Computed values

Within r2SCAN+rVV10, BaSrCuAl (space group R3m, No. 160) is found to have a Ba 5d partial density of states at the Fermi level per eV per Ba atom of 1.01, a Sr 4d partial density of states at the Fermi level per eV per Sr atom of 0.71, a Cu 3d partial density of states at the Fermi level per eV per Cu atom of 0.13 and an Al 3p partial density of states at the Fermi level per eV per Al atom of 1.35.
CuAu$_4$Si (space group P$\bar{1}$, No. 2) was studied in r2SCAN meta-GGA, where its Cu 3d partial density of states at the Fermi level per eV per Cu atom equals 0.094, its Au 5d partial density of states at the Fermi level per eV per Au atom equals 0.080 and its Si 3p partial density of states at the Fermi level per eV per Si atom equals 0.38.
ScZrSnC (space group P6$_3$mc, No. 186) was studied in r2SCAN meta-GGA, where its Sc 3d partial density of states at the Fermi level per eV per Sc atom equals 0.32, its Zr 4d partial density of states at the Fermi level per eV per Zr atom equals 0.44, its Sn 5s partial density of states at the Fermi level per eV per Sn atom equals 0.018, its Sn 5p partial density of states at the Fermi level per eV per Sn atom equals 0.13 and its C 2p partial density of states at the Fermi level per eV per C atom equals 0.041.
VMo$_2$Te$_6$ (space group C2/m, No. 12) was studied in r2SCAN+rVV10, where its V 3d partial density of states at the Fermi level per eV per V atom equals 0.99, its Mo 4d partial density of states at the Fermi level per eV per Mo atom equals 0.32, its Te 5s partial density of states at the Fermi level per eV per Te atom equals 0.007 and its Te 5p partial density of states at the Fermi level per eV per Te atom equals 0.26.
Within r2SCAN meta-GGA, MgZr$_3$Co$_4$ (space group R$\bar{3}$m, No. 166) is found to have a Zr 4d partial density of states at the Fermi level per eV per Zr atom of 0.43 and a Co 3d partial density of states at the Fermi level per eV per Co atom of 0.19.
Sr$_2$Pt$_6$SbAs (space group Pmmn, No. 59) was studied in r2SCAN meta-GGA, where its Sr 4d partial density of states at the Fermi level per eV per Sr atom equals 0.19, its Pt 5d partial density of states at the Fermi level per eV per Pt atom equals 0.32, its Sb 5s partial density of states at the Fermi level per eV per Sb atom equals 0.032, its Sb 5p partial density of states at the Fermi level per eV per Sb atom equals 0.32, its As 4s partial density of states at the Fermi level per eV per As atom equals 0.034 and its As 4p partial density of states at the Fermi level per eV per As atom equals 0.30.
Within r2SCAN meta-GGA, Nb$_4$CAs$_2$ (space group Pbam, No. 55) is found to have a Nb 4d partial density of states at the Fermi level per eV per Nb atom of 0.62, a C 2p partial density of states at the Fermi level per eV per C atom of 0.073, an As 4s partial density of states at the Fermi level per eV per As atom of 0.017 and an As 4p partial density of states at the Fermi level per eV per As atom of 0.11.
PtAg$_5$ (space group Cmmm, No. 65) was studied in r2SCAN meta-GGA, where its Pt 5d partial density of states at the Fermi level per eV per Pt atom equals 0.25 and its Ag 4d partial density of states at the Fermi level per eV per Ag atom equals 0.041.
Rh8SnGe2 (space group Immm) was studied in r2SCAN meta-GGA, where its Rh 4d partial density of states at the Fermi level per eV per Rh atom equals 1.03, its Sn 5s partial density of states at the Fermi level per eV per Sn atom equals 0.047, its Sn 5p partial density of states at the Fermi level per eV per Sn atom equals 0.13, its Ge 4s partial density of states at the Fermi level per eV per Ge atom equals 0.032 and its Ge 4p partial density of states at the Fermi level per eV per Ge atom equals 0.23.
Within r2SCAN meta-GGA, HfGe (space group Fm$\bar{3}$m, No. 225) is found to have a Hf 5d partial density of states at the Fermi level per eV per Hf atom of 0.20, a Ge 4s partial density of states at the Fermi level per eV per Ge atom of 0.002 and a Ge 4p partial density of states at the Fermi level per eV per Ge atom of 0.20.
Within r2SCAN meta-GGA, Ca$_4$AuSnN$_2$ (space group Amm2, No. 38) is found to have a Ca 3d partial density of states at the Fermi level per eV per Ca atom of 0.097, an Au 5d partial density of states at the Fermi level per eV per Au atom of 0.059, a Sn 5s partial density of states at the Fermi level per eV per Sn atom of 0.030, a Sn 5p partial density of states at the Fermi level per eV per Sn atom of 0.57 and a N 2p partial density of states at the Fermi level per eV per N atom of 0.095.
Y$_2$Ni$_2$Ge (space group C2/c, No. 15) was studied in r2SCAN meta-GGA, where its Y 4d partial density of states at the Fermi level per eV per Y atom equals 0.65, its Ni 3d partial density of states at the Fermi level per eV per Ni atom equals 0.41, its Ge 4s partial density of states at the Fermi level per eV per Ge atom equals 0.030 and its Ge 4p partial density of states at the Fermi level per eV per Ge atom equals 0.34.
CaCu$_4$Zn$_8$ (space group I4/mmm, No. 139) was studied in r2SCAN meta-GGA, where its Ca 3d partial density of states at the Fermi level per eV per Ca atom equals 0.72, its Cu 3d partial density of states at the Fermi level per eV per Cu atom equals 0.091 and its Zn 3d partial density of states at the Fermi level per eV per Zn atom equals 0.007.
Mg3Rh2Ga9 (space group Immm) was studied in r2SCAN meta-GGA, where its Rh 4d partial density of states at the Fermi level per eV per Rh atom equals 0.47, its Ga 4s partial density of states at the Fermi level per eV per Ga atom equals 0.040 and its Ga 4p partial density of states at the Fermi level per eV per Ga atom equals 0.24.
chromium tetraphosphide (CrP$_4$) (space group C2/m, No. 12) was studied in r2SCAN meta-GGA, where its Cr 3d partial density of states at the Fermi level per eV per Cr atom equals 0.56 and its P 3p partial density of states at the Fermi level per eV per P atom equals 0.12.
Within r2SCAN meta-GGA, Fe$_2$Rh$_3$Pd (space group P4/mmm, No. 123) is found to have a Fe 3d partial density of states at the Fermi level per eV per Fe atom of 0.25, a Rh 4d partial density of states at the Fermi level per eV per Rh atom of 0.37 and a Pd 4d partial density of states at the Fermi level per eV per Pd atom of 0.56.